Computed values

Hf2TeSe (Imma, no. 74)
functional: r2SCAN+D3(BJ)
mean distance from Se to its 5 nearest neighbours: 2.755 Å

Ac4N2Se3 (C2/m, no. 12)
functional: PBEsol
mean distance from Se to its 5 nearest neighbours: 3.254 Å